compound  case  method  remark  result
Si(100)-(2×1), with one NH2 and one H on each dimer, and every NH2 on the same side of the row  reaction NH2* + BuSH → SBu* + NH3 (BuSH = butanethiol), 1.18 nm² cell  HSE06-D3(BJ)//r2SCAN+rVV10  r2SCAN+rVV10 missed its lab check on barriers  activation barrier from the adsorbed state 0.47 eV; transition-state energy relative to the separated reactants -0.15 eV
α-quartz SiO2(0001) with 9.7 geminal silanols per nm²  etch step (*O)SiF3 + Cl2(g) → *OCl + SiClF3(g) (Cl2 breaking the last Si-O back bond; once the site has reacted with 1 HF), 1.44 nm² cell  HSE06-D3(BJ)//r2SCAN+rVV10  r2SCAN+rVV10 missed its lab check on barriers; a lower path may exist  activation energy from the adsorbed state 3.29 eV; transition-state energy relative to the separated reactants 3.08 eV; activation energy of the reverse reaction starting from the adsorbed products 1.93 eV; overall energy barrier (largest increase from any state to a subsequent one, including desorption) 3.29 eV